1. RhAsS (Pca2$_{1}$), (100) facet, top layer AsS, then 2 Rh, from the bulk band edges: r²SCAN ionization energy 5.7 eV
2. Mn$_{3}$NbP$_{4}$O$_{16}$ (P1), (01$\bar{1}$) facet, top layer a half layer of O, then P and O, from the bulk band edges: HSE electron affinity 6.5 eV